Simulation summary

La$_{4}$MgGa$_{3}$ (P4/mmm, No. 123) by r²SCAN => ΔE$_{f}$ -0.49 eV atom⁻¹
CmAsO$_{4}$ (I4$_{1}$/a, No. 88) by r²SCAN => ⟨q$_{Bader}$⟩(Cm) 2.26 e, mean atoms-in-molecules (AIM) charge on As 2.86 e, mean atoms-in-molecules (AIM) charge on O -1.28 e
SrOs$_{2}$O$_{8}$ (C2/m, No. 12) by r2SCAN+rVV10 => Fermi-level density of states 0.47 per eV per atom
NaLiCuBr$_{3}$ (P2$_{1}$/m, No. 11) by r²SCAN => energy above hull (E$_{hull}$) 39 meV atom⁻¹, cohesive energy E$_{c}$ 3.03 eV atom⁻¹, density 3.88 g/cm3
C$_{14}$H$_{18}$Ag$_{2}$I$_{4}$N$_{2}$ (P$\bar{1}$, No. 2) by r²SCAN => r2SCAN band gap without spin-orbit coupling 1.74 eV
Sr$_{2}$AuGa$_{3}$Ge$_{4}$ (P$\bar{4}$m2, No. 115) by r²SCAN => average interband ε₂ between 800 and 2500 nm 23
KBePO4 (Pna21) by r²SCAN => elastic stiffness C11 74.2 GPa, elastic stiffness C12 37.3 GPa, elastic stiffness C13 48.5 GPa, elastic stiffness C22 129 GPa, elastic stiffness C23 29.2 GPa, elastic stiffness C33 143 GPa
RbScP$_{2}$S$_{7}$ (C2, No. 5) by r2SCAN+rVV10 => V/N 24.8 Å3/atom
Hf3Mn2Fe (P4/mmm) by r²SCAN => plasma frequency ω$_{p}$ 3.43 eV, Fermi velocity v$_{F}$ (rms) 3.17 ×10⁵ m/s, ρ$_{0λ}$ product 13.8 ×10⁻¹⁶ Ω m², ħω_p,min 1.66 eV, maximum plasma frequency 4.04 eV, product of resistivity and electron mean free path along the most favourable axis 10.0 ×10⁻¹⁶ Ω m²
1T-Gd$_{2}$CCl$_{2}$ by r2SCAN+rVV10 => in-plane electron effective mass m*$_{ab}$ 0.42 mₑ, m$_{e}$*[001] 2.0 mₑ
La$_{2}$CuAl$_{3}$ (P6$_{3}$/mmc, No. 194) by r²SCAN (remark: metallic, and in good metals electrons carry most of the heat) => ratio of bulk to shear moduli (K/G) 1.88, longitudinal sound velocity 4.75 km s⁻¹, shear sound velocity 2.65 km s⁻¹, average speed of sound 2.95 km s⁻¹, T$_{D}$ 317 K, minimum lattice thermal conductivity 0.73 W/(m·K)
Nb$_{2}$CoRh (P4/mmm, No. 123) by r²SCAN => plasma frequency ω$_{p}$ 5.60 eV, Fermi velocity v$_{F}$ (rms) 4.85 ×10⁵ m/s, ρ$_{0λ}$ product 8.20 ×10⁻¹⁶ Ω m², ħω_p,min 4.24 eV, maximum plasma frequency 6.17 eV, product of resistivity and electron mean free path along the most favourable axis 6.81 ×10⁻¹⁶ Ω m²
CaCoSn2 (Cmcm) by r²SCAN => mean atoms-in-molecules (AIM) charge on Ca 1.35 e, mean atoms-in-molecules (AIM) charge on Co -0.63 e, mean atoms-in-molecules (AIM) charge on Sn -0.36 e
Cs$_{3}$Sc$_{2}$CrTe$_{6}$ (C2/m, No. 12) by r2SCAN+rVV10 => electric field gradient V$_{zz}$ at Sc 0.40 ×10²¹ V/m², Sc quadrupolar asymmetry parameter η$_{Q}$ 0.25, abs(C$_{Q}$) for Sc 2.15 MHz, maximum scandium nuclear quadrupole resonance (NQR) frequency 0.458 MHz, electric field gradient V$_{zz}$ at Cr 0.30 ×10²¹ V/m², Cr quadrupolar asymmetry parameter η$_{Q}$ 0.80
Ba$_{2}$AlCr$_{2}$F$_{11}$ (P3$_{2}$, No. 145) by HSE => maximum absolute site-projected moment within Cr spheres 3.09 Bohr magnetons
VNiPt$_{6}$ (P4/mmm, No. 123) by r²SCAN => Pt–Pt nearest-neighbor distance 2.72 Å, nearest-neighbour bond length d(V–Pt) 2.72 Å, nearest-neighbour bond length d(Ni–Pt) 2.74 Å
Ni3CuBe2 (P4/mmm) by r²SCAN => interband ε$_{2}$ at 3 eV 9.7, interband ε$_{2}$ at 5 eV 6.2
VP2O7 (Fdd2) by HSE => calculated band gap E$_{g}$ 4.24 eV
CuTi6N4 (Cmcm) by r²SCAN => plasma frequency ω$_{p}$ 2.63 eV, Fermi velocity v$_{F}$ (rms) 2.60 ×10⁵ m/s, ρ$_{0λ}$ product 20.0 ×10⁻¹⁶ Ω m², ħω_p,min 2.35 eV, maximum plasma frequency 2.98 eV, product of resistivity and electron mean free path along the most favourable axis 15.8 ×10⁻¹⁶ Ω m²
BaMnV2O8 (C2/m) by r2SCAN+U => mean atoms-in-molecules (AIM) charge on Ba 1.70 e, mean atoms-in-molecules (AIM) charge on Mn 2.10 e, mean atoms-in-molecules (AIM) charge on V 2.28 e, mean atoms-in-molecules (AIM) charge on O -1.05 e
ScHf$_{3}$Ni$_{12}$ (P4/mmm, No. 123) by r²SCAN => ΔE$_{f}$ -0.46 eV atom⁻¹
ScRhBi (F-43m) by r²SCAN => interband ε$_{2}$ at 3 eV 14, interband ε$_{2}$ at 5 eV 13
Mg$_{3}$VNi$_{2}$ (Fd$\bar{3}$m, No. 227) by r²SCAN => V/N 15.5 Å3/atom
Ga4SnBi (F-43m) by r²SCAN => Fermi-level density of states 0.45 per eV per atom
La$_{2}$YMg (P4/mmm, No. 123) by r²SCAN => largest sphere-integrated spin magnetic moment 0.28 Bohr magnetons
Y$_{2}$Zn$_{6}$Ge$_{3}$ (P$\bar{6}$2m, No. 189) by r²SCAN => bulk elastic modulus 89 GPa
MoSeCl$_{3}$ (C2/c, No. 15) by r2SCAN+U+rVV10 => ΔE$_{f}$ -0.88 eV atom⁻¹
Na4Mn2O5 (Fddd) by r2SCAN+U => mean atoms-in-molecules (AIM) basin volume for Na 8.3 Å^3, mean atoms-in-molecules (AIM) basin volume for Mn 10.6 Å^3, mean atoms-in-molecules (AIM) basin volume for O 15.4 Å^3
Zr$_{2}$InN (Cmcm, No. 63) by r²SCAN => interband ε$_{2}$ at 3 eV 14, interband ε$_{2}$ at 5 eV 8.5
Zr6Cr7 (C2/m) by r²SCAN => Fermi-level density of states 0.89 per eV per atom
NaTlRuF6 (P312) by r²SCAN => effective density of states in the valence band at room temperature 6.6e+20 per cm³, E(VB) − E(VB−1) in the spin channel of the valence-band maximum 1.85 eV, depth of the opposite-spin valence-band top below the VBM 0.68 eV
Ca$_{2}$SnAs$_{2}$ (P4/mbm, No. 127) by r2SCAN+rVV10 => Sn 5s orbital occupancy per atom 1.6, mean energy of the filled tin 5s states measured from the Fermi level -6.81 eV, Sn 5p orbital occupancy per atom 2.6, As 4s orbital occupancy per atom 1.8, mean energy of the filled arsenic 4s states measured from the Fermi level -10.26 eV, As 4p orbital occupancy per atom 4.3